Relaxed structures from a DFT study of these cases:
- N on O's site with added H near the interface of amorphous HfO2 on amorphous In3GaZn2O8
- N on O's site near the interface of amorphous HfO2 on amorphous In3GaZn2O8

They can include metastable forms and reference structures, such as a clean host or a free molecule. Learned potentials proposed many of the starting structures, and made any amorphous part.

A periodic cell (Ga10HHf40In30NO159Zn20, charge +5, net moment 1 μB), relaxed in r2SCAN:
261
Lattice="11 0 0 0 11 0 0 0 26.6804" pbc="T T T"
In 1.731 9.27 0.316
O 4.326 5.725 0.356
O 5.098 10.966 0.516
Ga 0.844 4.096 0.754
O 3.49 8.26 0.755
O 10.508 5.396 0.898
In 9.636 1.833 0.986
Zn 5.106 1.857 1.067
O 0.414 7.789 1.146
Zn 6.921 7.406 1.448
O 6.982 5.301 1.465
O 7.422 9.641 1.5
O 8.87 7.351 1.588
In 9.646 9.393 1.84
O 0.577 2.626 1.904
O 1.941 5.035 2.032
In 4.874 9.51 2.021
O 0.737 10.206 1.958
In 1.871 0.965 2.081
In 3.684 6.484 2.161
Zn 7.253 0.382 2.343
In 8.889 5.282 2.332
O 3.585 2.167 2.378
Ga 0.76 6.472 2.427
O 9.258 0.401 2.514
Zn 5.943 4.099 2.526
O 6.395 2.235 2.557
O 9.138 3.211 2.746
O 5.409 7.605 2.788
O 3.171 10.426 2.987
Zn 3.037 3.77 3.305
O 2.149 7.323 3.342
O 4.598 5.006 3.532
O 5.844 10.679 3.6
O 10.549 5.886 3.678
Zn 4.362 0.92 3.768
In 1.611 9.243 3.782
Zn 7.805 2.387 3.945
In 10.985 3.453 3.938
O 10.332 9.093 3.931
O 0.744 1.305 4.208
O 7.945 5.671 4.227
In 10.039 0.133 4.564
In 5.84 6.61 4.671
In 9.318 7.387 4.726
O 1.88 3.774 4.87
O 8.101 0.69 4.988
O 7.353 8.102 4.969
O 3.634 1.434 5.425
In 6.724 9.962 5.385
O 7.133 3.095 5.628
O 9.831 3.68 5.645
Ga 8.148 4.67 5.812
O 3.937 6.908 5.781
O 1.961 9.23 5.842
In 1.66 1.551 6.119
In 2.674 5.255 6.141
O 6.368 5.471 6.324
O 4.826 9.746 6.441
O 10.863 0.189 6.559
Zn 5.524 3.57 6.637
O 10.014 8.077 6.572
Ga 3.471 8.472 6.6
Ga 4.34 0.493 6.838
In 7.726 1.497 6.978
Zn 0.429 9.316 7.009
O 3.843 4.056 7.34
O 1.005 5.639 7.275
O 7.551 10.426 7.255
O 5.653 1.621 7.424
O 8.881 5.454 7.398
In 10.601 4.083 7.645
O 2.813 0.545 7.855
O 0.954 2.449 7.927
Ga 9.307 7.163 7.941
O 9.172 2.395 8.119
Zn 6.685 6.084 8.078
O 2.978 8.188 8.437
In 10.507 0.741 8.57
O 6.54 4.115 8.723
Zn 1.48 6.671 8.82
O 7.712 7.649 8.778
O 0.618 9.791 8.984
In 7.076 9.761 9.112
Zn 2.352 2.181 9.216
In 4.556 4.512 9.288
O 10.575 7.146 9.34
Zn 5.493 1.451 9.411
In 2.771 10.111 9.417
O 5.463 6.5 9.642
O 5.021 10.529 9.623
O 7.334 1.324 9.797
In 8.152 3.413 9.8
O 10.148 4.359 9.822
O 2.845 5.546 9.773
O 9.092 10.172 9.756
O 4.112 2.612 10.012
Ga 10.395 8.899 10.201
In 3.783 7.421 10.412
O 10.532 1.321 10.549
O 2.292 0.69 10.677
Ga 9.849 5.945 10.841
In 7.056 7.106 10.947
O 1.692 7.261 11.114
O 6.642 9.134 11.164
In 8.607 0.684 11.281
O 8.032 5.306 11.267
O 9.191 7.705 11.319
O 1.851 3.246 11.397
O 3.49 9.24 11.423
Ga 5.136 10.189 11.567
In 10.787 3.088 11.748
Zn 0.765 0.332 11.77
O 8.672 2.772 11.823
In 2.142 5.246 11.777
In 3.457 1.947 11.937
O 10.988 9.557 11.945
O 4.348 4.693 12.175
O 10.916 5.258 12.245
O 5.348 0.996 12.339
O 5.118 6.804 12.377
N 5.278 5.432 12.755
Zn 7.96 4.19 12.949
In 1.418 8.257 12.855
In 9.178 8.827 13.097
O 8.237 10.79 13.111
O 10.906 1.396 13.204
H 5.826 3.196 13.252
O 2.638 0.991 13.637
O 5.211 9.862 13.562
O 2.177 6.236 13.729
Zn 5.831 8.016 13.841
O 6.521 3.103 13.921
O 10.69 7.557 13.981
O 7.697 7.715 13.974
O 1.127 3.682 14.112
Hf 6.185 0.553 14.301
Hf 0.031 5.603 14.338
Zn 3.399 10.324 14.279
O 9.235 4.554 14.37
Zn 9.469 0.672 14.539
O 2.338 8.749 14.671
Hf 1.053 1.497 14.895
Ga 2.518 4.172 15.139
O 0.124 10.658 15.323
O 4.12 4.937 15.448
Zn 8.373 6.708 15.409
O 7.806 0.326 15.504
Hf 3.085 6.995 15.483
O 5.002 1.868 15.587
O 4.934 7.717 15.57
O 10.268 2.205 15.722
Hf 5.824 3.806 15.925
O 5.451 10.453 16
O 7.072 5.349 16.092
O 1.548 5.593 16.054
O 10.031 5.909 16.235
O 2.57 10.987 16.172
O 2.278 2.692 16.257
O 7.51 2.726 16.441
Hf 9.242 3.817 16.361
Hf 1.072 9.61 16.752
Hf 4.202 0.697 17.048
O 7.565 7.71 17.039
Hf 5.77 8.75 17.131
O 2.303 7.844 17.216
Hf 7.803 0.91 17.414
O 10.626 8.193 17.442
O 10.964 4.017 17.691
Hf 0.5 6.332 17.743
O 9.392 10.588 17.771
O 5.599 4.216 18.024
Hf 1.806 3.301 18.101
Hf 6.991 5.887 18.117
O 8.488 4.591 18.174
O 5.947 1.166 18.345
O 4.334 9.906 18.344
O 9.195 1.989 18.395
O 5.164 7.274 18.361
Hf 8.891 8.698 18.436
O 7.08 9.858 18.442
O 1.157 10.565 18.501
O 3.397 1.955 18.58
O 2.078 5.145 18.784
O 0.875 1.966 19.209
Hf 10.381 0.469 19.364
Hf 3.518 8.107 19.447
Hf 9.867 3.631 19.53
O 10.557 5.889 19.517
O 8.103 7.052 19.468
Hf 5.231 2.849 19.555
O 1.45 7.693 19.758
Hf 5.859 10.573 20.024
Hf 2.438 0.663 20.114
O 9.898 9.362 20.078
O 6.883 2.681 20.483
O 4.531 1.028 20.654
O 8.59 4.557 20.724
Hf 1.433 5.764 20.72
O 3.575 6.527 20.663
O 2.677 9.709 20.728
O 9.781 1.908 20.806
O 4.989 8.961 20.823
O 0.427 3.957 20.979
O 0.602 0.126 21.061
O 4.339 3.751 21.099
Hf 9.183 6.389 21.167
Hf 0.651 9.031 21.256
O 7.312 10.651 21.292
O 2.296 1.922 21.691
O 0.034 6.969 21.891
O 7.982 7.672 22.109
Hf 0.295 2.122 22.16
Hf 7.48 3.59 22.151
Hf 4.334 5.538 22.316
O 6.351 5.282 22.368
O 2.191 5.629 22.57
Hf 3.864 9.136 22.644
Hf 4.142 2.147 22.699
Hf 8.197 9.588 22.687
O 1.941 8.549 22.828
O 10.2 9.393 22.837
O 4.205 0.036 23.089
O 8.768 5.344 23.078
O 6.175 2.372 23.232
O 8.901 2.638 23.329
O 4.793 7.399 23.26
O 3.998 4.032 23.626
O 0.594 0.683 23.752
O 0.448 3.268 23.821
Hf 7.21 6.653 23.851
Hf 1.324 6.875 23.905
O 7.254 8.711 24.262
O 8.616 10.968 24.251
O 3.215 1.821 24.554
Hf 9.726 4.207 24.589
Hf 7.507 1.722 24.742
Hf 10.489 10.252 24.747
O 6.122 0.214 24.928
O 10.893 5.917 24.915
O 3.731 9.198 24.852
O 5.709 5.79 24.997
O 2.807 6.298 25.05
Hf 4.122 0.114 25.294
Hf 1.179 1.885 25.318
O 0.587 8.507 25.268
O 8.018 3.553 25.502
O 8.375 6.32 25.495
Hf 3.876 4.299 25.624
Hf 4.462 7.391 25.671
Hf 7.261 9.912 26.12
O 10.854 0.556 26.242
O 10.591 3.112 26.195
O 9.275 9.173 26.233
O 5.316 3.108 26.311
O 2.169 3.518 26.286
Zn 6.746 4.718 26.339
Hf 10.012 7.136 26.386
O 2.397 0.321 26.523
O 6.071 8.258 26.543
O 7.931 0.978 26.662

A periodic cell (Ga10HHf40In30NO159Zn20, charge +6), relaxed in r2SCAN:
261
Lattice="11 0 0 0 11 0 0 0 26.6804" pbc="T T T"
O 7.895 0.987 0.011
O 4.309 5.762 0.344
In 1.708 9.299 0.292
O 5.079 0.008 0.515
Ga 0.836 4.117 0.749
O 3.456 8.285 0.74
O 10.5 5.424 0.894
Zn 5.044 1.9 1.045
In 9.634 1.856 0.969
O 0.372 7.831 1.147
O 6.968 5.337 1.436
Zn 6.905 7.439 1.45
O 7.423 9.636 1.49
O 8.846 7.36 1.607
In 9.645 9.404 1.816
O 0.553 2.654 1.904
O 0.722 10.247 1.944
O 1.924 5.056 2.03
In 4.833 9.525 1.988
In 1.861 1.001 2.055
In 3.658 6.508 2.149
Zn 7.216 0.437 2.189
In 8.865 5.275 2.313
O 3.558 2.212 2.371
Ga 0.729 6.487 2.408
O 9.223 0.413 2.476
O 6.369 2.263 2.526
Zn 5.912 4.123 2.461
O 9.111 3.215 2.753
O 5.384 7.628 2.775
O 3.156 10.465 2.978
Zn 3.014 3.803 3.329
O 2.114 7.347 3.319
O 4.592 5.019 3.502
O 5.842 10.724 3.51
Zn 4.356 0.953 3.739
O 10.52 5.881 3.662
In 1.587 9.27 3.738
Zn 7.747 2.392 3.929
In 10.965 3.478 3.941
O 10.306 9.11 3.913
O 0.728 1.345 4.2
O 7.907 5.637 4.226
In 10.014 0.166 4.509
In 5.822 6.572 4.647
In 9.274 7.387 4.659
O 1.853 3.834 4.889
O 7.317 8.082 4.927
O 8.066 0.693 4.951
In 6.712 9.959 5.289
O 3.627 1.534 5.386
O 7.089 3.08 5.644
O 9.811 3.669 5.661
O 3.912 6.901 5.702
Ga 8.122 4.648 5.816
O 1.953 9.25 5.793
In 1.627 1.542 6.118
In 2.648 5.284 6.177
O 4.799 9.809 6.294
O 6.328 5.458 6.351
O 10.812 0.161 6.496
O 9.987 7.979 6.525
Ga 3.493 8.493 6.48
Zn 5.505 3.569 6.7
Ga 4.331 0.542 6.757
In 7.688 1.445 6.94
Zn 0.365 9.264 6.883
O 7.505 10.376 7.202
O 3.85 4.153 7.421
O 8.821 5.388 7.429
O 5.629 1.611 7.471
O 1.067 5.528 7.469
In 10.557 4.017 7.671
O 2.822 0.591 7.8
O 0.897 2.378 7.939
Ga 9.257 7.118 7.913
O 9.106 2.311 8.136
Zn 6.665 5.995 8.134
O 3.134 8.18 8.316
In 10.45 0.626 8.532
O 7.64 7.615 8.74
O 6.49 4.075 8.776
O 0.627 9.754 8.815
Zn 1.405 6.536 9.034
In 7.116 9.791 9.108
In 2.703 10.076 9.224
Zn 2.242 2.143 9.331
O 10.463 7.007 9.307
In 4.506 4.469 9.376
Zn 5.418 1.285 9.456
O 9.198 9.987 9.717
O 4.897 10.333 9.729
O 7.291 1.037 9.761
In 8.075 3.274 9.796
O 10.048 4.252 9.833
O 5.488 6.412 9.904
O 4.118 2.548 10.031
O 2.9 5.559 10.199
Ga 10.663 8.78 10.208
In 3.768 7.514 10.261
O 10.545 1.186 10.522
O 1.558 7.822 10.616
O 2.41 0.441 10.732
Ga 9.863 5.854 10.862
In 7.262 7.172 10.861
O 1.737 3.006 11.139
In 8.652 0.476 11.241
O 6.741 9.152 11.197
O 8.028 5.276 11.359
O 9.315 7.634 11.352
In 10.706 3.014 11.618
Ga 5.175 10.087 11.668
Zn 0.837 0.317 11.828
O 8.577 2.619 11.767
O 3.811 8.752 11.928
In 3.508 1.842 11.969
In 2.242 4.804 12.039
O 0.109 9.536 11.993
O 0.037 5.194 12.181
O 5.451 0.93 12.282
In 1.628 8.18 12.718
N 5.734 6.751 12.85
Zn 8.014 4.045 12.966
O 3.855 3.652 13.052
In 9.393 8.748 13.11
O 8.463 10.614 13.083
O 10.906 1.476 13.172
O 5.482 5.733 13.256
H 5.6 3.386 13.405
O 2.407 6.323 13.542
O 2.565 0.854 13.595
O 5.233 10.047 13.749
O 6.427 3.22 13.924
O 10.841 7.463 13.904
O 1.273 3.773 14.016
O 7.767 7.686 13.963
Hf 6.14 0.828 14.326
Zn 6.138 8.501 14.252
Zn 3.352 10.247 14.337
Zn 9.536 0.645 14.438
O 9.28 4.511 14.352
Hf 0.103 5.538 14.352
Ga 2.993 3.835 14.704
O 2.257 8.696 14.745
Hf 1.048 1.537 14.859
O 7.85 0.582 15.328
O 0.187 10.705 15.323
Zn 8.413 6.718 15.454
Hf 3.095 6.953 15.511
O 4.937 1.977 15.592
O 4.128 5.015 15.557
O 4.937 7.863 15.64
O 10.351 2.27 15.719
O 1.501 5.732 15.977
O 2.362 2.701 16.104
Hf 5.838 3.893 16.062
O 7.04 5.442 16.106
O 10.014 5.91 16.211
O 5.738 10.633 16.184
O 2.716 10.91 16.188
Hf 9.26 3.824 16.37
O 7.488 2.788 16.456
Hf 1.154 9.597 16.697
O 7.577 7.786 17.04
Hf 4.253 0.736 17.094
Hf 7.769 0.911 17.337
O 2.398 7.848 17.304
Hf 5.773 8.823 17.25
O 10.665 8.225 17.399
O 10.972 4.075 17.655
Hf 0.52 6.361 17.705
O 9.359 10.624 17.684
Hf 1.828 3.353 17.935
O 5.624 4.3 18.093
O 8.498 4.647 18.16
Hf 7.02 5.971 18.16
O 9.176 2.03 18.312
O 5.972 1.231 18.387
O 5.213 7.312 18.441
Hf 8.934 8.748 18.419
O 4.346 9.964 18.386
O 1.178 10.612 18.435
O 3.416 2.033 18.538
O 7.109 9.886 18.548
O 2.081 5.149 18.746
O 0.897 2.041 19.109
Hf 10.402 0.528 19.264
Hf 3.482 8.142 19.44
Hf 9.881 3.669 19.501
O 10.567 5.897 19.508
O 8.152 7.11 19.471
Hf 5.226 2.896 19.581
O 1.428 7.721 19.766
O 9.92 9.451 20.03
Hf 2.429 0.724 20.078
Hf 5.873 10.638 20.082
O 6.867 2.691 20.515
O 4.502 1.087 20.652
O 9.789 1.934 20.731
O 8.58 4.572 20.707
Hf 1.428 5.776 20.694
O 3.556 6.56 20.653
O 2.661 9.756 20.704
O 4.986 9.023 20.848
O 0.6 0.188 20.999
O 0.396 3.984 20.998
O 4.325 3.792 21.116
Hf 9.198 6.396 21.166
Hf 0.649 9.084 21.235
O 7.291 10.728 21.381
O 2.276 1.965 21.675
O 0.031 6.998 21.887
Hf 0.272 2.145 22.129
O 7.994 7.69 22.106
Hf 7.472 3.621 22.153
Hf 4.316 5.578 22.313
O 6.338 5.316 22.359
O 2.176 5.651 22.554
Hf 3.851 9.178 22.634
Hf 4.119 2.189 22.694
Hf 8.187 9.603 22.696
O 1.928 8.588 22.814
O 10.194 9.439 22.813
O 4.192 0.079 23.086
O 8.758 5.353 23.075
O 6.162 2.411 23.252
O 8.895 2.642 23.313
O 4.772 7.436 23.263
O 3.983 4.071 23.626
O 0.587 0.701 23.734
O 0.437 3.282 23.811
Hf 7.201 6.667 23.834
Hf 1.306 6.904 23.873
O 7.236 8.718 24.263
O 8.599 10.972 24.28
O 3.2 1.855 24.551
Hf 9.728 4.215 24.572
Hf 7.49 1.74 24.731
Hf 10.489 10.275 24.729
O 3.714 9.235 24.849
O 6.113 0.228 24.922
O 10.878 5.941 24.897
O 5.697 5.824 24.986
O 2.789 6.33 25.034
Hf 4.11 0.147 25.284
Hf 1.168 1.913 25.296
O 0.573 8.526 25.256
O 8.021 3.558 25.501
O 8.355 6.34 25.494
Hf 3.855 4.335 25.618
Hf 4.443 7.42 25.647
Hf 7.257 9.915 26.086
O 10.839 0.583 26.226
O 10.585 3.14 26.19
O 9.267 9.181 26.225
O 5.305 3.152 26.308
O 2.158 3.538 26.284
Zn 6.746 4.749 26.306
Hf 10 7.147 26.365
O 2.382 0.349 26.517
O 6.042 8.299 26.553

A periodic cell (Ga10HHf40In30NO159Zn20, charge +6), relaxed in HSE06:
261
Lattice="11 0 0 0 11 0 0 0 26.6804" pbc="T T T"
In 1.729 9.278 0.316
O 4.318 5.781 0.361
O 5.088 0 0.544
Ga 0.829 4.106 0.767
O 3.491 8.298 0.759
O 10.507 5.413 0.905
In 9.646 1.839 0.986
Zn 5.091 1.886 1.094
O 0.425 7.799 1.142
Zn 6.923 7.432 1.45
O 7.005 5.33 1.46
O 7.442 9.659 1.487
O 8.88 7.378 1.588
In 9.641 9.42 1.831
O 0.59 2.621 1.905
In 1.882 0.966 2.034
O 1.94 5.058 2.018
In 4.858 9.53 2.022
O 0.731 10.219 1.952
In 3.686 6.518 2.166
Zn 7.234 0.398 2.308
In 8.897 5.299 2.331
O 3.573 2.165 2.4
Ga 0.757 6.482 2.421
O 9.251 0.424 2.51
O 6.417 2.265 2.546
Zn 5.954 4.129 2.502
O 9.168 3.237 2.749
O 5.403 7.634 2.794
O 3.15 10.433 2.982
Zn 3.029 3.8 3.27
O 2.145 7.342 3.327
O 4.605 5.029 3.511
O 5.831 10.694 3.593
O 10.534 5.928 3.669
Zn 4.323 0.908 3.781
In 1.596 9.248 3.752
Zn 7.824 2.384 3.921
In 10.99 3.441 3.942
O 10.321 9.119 3.92
O 0.717 1.328 4.235
O 7.943 5.68 4.225
In 10.032 0.143 4.545
In 5.84 6.608 4.665
In 9.303 7.409 4.686
O 1.873 3.819 4.83
O 8.102 0.68 4.98
O 7.343 8.102 4.967
O 3.616 1.43 5.45
In 6.717 9.959 5.356
O 7.144 3.09 5.607
O 9.833 3.689 5.643
Ga 8.15 4.668 5.793
O 3.925 6.897 5.764
O 1.958 9.235 5.807
In 1.645 1.495 6.122
In 2.657 5.256 6.112
O 6.359 5.458 6.314
O 4.818 9.752 6.414
O 10.851 0.163 6.55
Zn 5.502 3.55 6.535
O 10.016 8.034 6.54
Ga 3.468 8.476 6.544
Ga 4.352 0.492 6.842
In 7.716 1.492 6.942
Zn 0.417 9.292 6.966
O 7.508 10.434 7.237
O 3.853 4.061 7.285
O 1.019 5.575 7.297
O 5.655 1.631 7.428
O 8.862 5.422 7.404
In 10.593 4.041 7.627
O 2.831 0.524 7.867
O 0.951 2.41 7.915
Ga 9.308 7.131 7.905
O 9.161 2.345 8.107
Zn 6.736 6.004 8.083
O 2.991 8.172 8.391
In 10.501 0.707 8.55
O 7.705 7.634 8.74
O 6.571 4.087 8.759
Zn 1.464 6.622 8.822
O 0.63 9.76 8.95
In 7.081 9.785 9.098
Zn 2.37 2.13 9.193
In 4.577 4.453 9.204
O 10.553 7.109 9.31
Zn 5.508 1.439 9.421
In 2.776 10.084 9.393
O 5.041 10.518 9.629
O 9.1 10.13 9.735
O 7.346 1.273 9.839
In 8.175 3.344 9.8
O 10.144 4.312 9.803
O 2.91 5.489 9.769
O 5.497 6.421 9.77
O 4.115 2.605 10.03
Ga 10.415 8.864 10.158
In 3.785 7.404 10.275
O 10.542 1.285 10.524
O 2.295 0.641 10.671
Ga 9.854 5.882 10.827
In 7.185 7.117 10.839
O 1.692 7.199 11.012
O 6.633 9.072 11.138
In 8.645 0.629 11.284
O 8.035 5.284 11.289
O 9.239 7.66 11.303
O 3.523 9.161 11.344
O 1.878 3.215 11.443
Ga 5.147 10.145 11.564
Zn 0.752 0.279 11.749
In 10.808 3.026 11.746
In 2.098 5.218 11.711
O 8.701 2.726 11.811
In 3.439 1.861 11.929
O 0.041 9.49 11.881
O 10.92 5.19 12.218
O 5.333 0.976 12.336
O 4.436 4.677 12.335
O 4.925 6.696 12.627
N 5.22 5.488 12.828
In 1.45 8.191 12.752
Zn 8.009 4.118 12.961
In 9.246 8.757 13.088
O 8.398 10.691 13.086
O 10.948 1.362 13.185
H 5.813 3.174 13.261
O 5.239 9.87 13.546
O 2.682 0.995 13.686
O 2.164 6.127 13.664
O 6.501 3.08 13.93
O 10.755 7.514 13.929
O 7.737 7.67 13.961
Zn 5.918 8.11 13.963
O 1.114 3.626 14.152
Hf 6.098 0.615 14.347
Hf 0.053 5.555 14.317
Zn 3.404 10.313 14.325
O 9.254 4.511 14.376
O 2.501 8.658 14.426
Zn 9.463 0.605 14.552
Hf 1.042 1.478 14.892
Ga 2.518 4.127 15.157
O 0.115 10.628 15.32
O 4.127 4.907 15.383
Hf 3.057 6.993 15.411
O 7.737 0.348 15.475
Zn 8.37 6.71 15.451
O 4.971 1.883 15.631
O 4.916 7.708 15.611
O 10.246 2.154 15.725
Hf 5.82 3.817 15.977
O 1.564 5.561 16.023
O 5.362 10.456 15.995
O 7.046 5.367 16.104
O 10.052 5.907 16.194
O 2.531 10.91 16.205
O 2.284 2.651 16.285
O 7.509 2.735 16.443
Hf 9.256 3.797 16.358
Hf 0.952 9.641 16.856
O 2.122 7.866 17.037
Hf 4.137 0.7 17.078
O 7.535 7.729 17.065
Hf 5.732 8.768 17.16
Hf 7.796 0.922 17.41
O 10.548 8.182 17.49
O 10.96 4.02 17.678
Hf 0.49 6.337 17.701
O 9.4 10.606 17.777
O 5.595 4.236 18.042
Hf 1.791 3.309 18.115
O 8.503 4.623 18.146
Hf 6.999 5.9 18.134
O 5.928 1.183 18.344
O 9.171 2.007 18.406
O 5.146 7.311 18.4
O 4.324 9.924 18.379
O 7.062 9.898 18.435
Hf 8.852 8.724 18.484
O 3.376 1.969 18.613
O 1.125 10.604 18.573
O 2.063 5.162 18.767
O 0.851 2.003 19.239
Hf 10.351 0.504 19.409
Hf 9.864 3.66 19.532
O 10.571 5.922 19.505
O 8.094 7.068 19.486
Hf 5.219 2.865 19.587
Hf 3.582 8.145 19.564
O 1.512 7.741 19.77
Hf 5.856 10.623 20.04
O 9.886 9.403 20.102
Hf 2.414 0.705 20.167
O 6.87 2.68 20.498
O 4.523 1.058 20.675
O 8.556 4.583 20.694
Hf 1.441 5.799 20.709
O 3.6 6.519 20.687
O 9.764 1.956 20.818
O 2.681 9.764 20.787
O 4.996 9.006 20.874
O 0.403 4.004 20.986
O 0.58 0.168 21.094
O 4.351 3.769 21.135
Hf 9.197 6.394 21.173
Hf 0.657 9.063 21.271
O 7.328 10.65 21.278
O 2.285 1.965 21.727
O 0.05 7.002 21.873
O 8.006 7.678 22.117
Hf 0.274 2.17 22.185
Hf 7.486 3.608 22.155
O 6.356 5.3 22.392
Hf 4.337 5.562 22.363
O 2.188 5.65 22.565
Hf 4.143 2.181 22.733
Hf 3.855 9.183 22.702
Hf 8.21 9.593 22.685
O 1.939 8.572 22.845
O 10.21 9.406 22.848
O 4.21 0.082 23.125
O 8.783 5.348 23.056
O 6.186 2.394 23.244
O 8.911 2.663 23.334
O 4.779 7.435 23.276
O 4.002 4.053 23.659
O 0.58 0.721 23.759
O 0.438 3.302 23.843
Hf 7.229 6.662 23.856
Hf 1.33 6.89 23.904
O 8.621 10.971 24.245
O 7.273 8.717 24.259
O 3.212 1.846 24.586
Hf 9.71 4.247 24.613
Hf 7.527 1.729 24.735
Hf 10.498 10.273 24.751
O 10.908 5.942 24.925
O 3.733 9.237 24.868
O 6.13 0.236 24.952
O 5.716 5.832 25.005
O 2.822 6.323 25.04
Hf 4.128 0.15 25.325
Hf 1.169 1.918 25.319
O 0.599 8.532 25.276
O 7.998 3.565 25.487
O 8.412 6.296 25.474
Hf 3.848 4.346 25.65
Hf 4.471 7.423 25.679
Hf 7.282 9.925 26.112
O 10.859 0.579 26.241
O 10.572 3.131 26.209
O 9.291 9.186 26.229
O 2.149 3.545 26.292
Zn 6.731 4.725 26.341
O 5.276 3.178 26.378
Hf 10.024 7.155 26.396
O 2.392 0.331 26.542
O 6.077 8.292 26.542
O 7.954 0.991 26.652
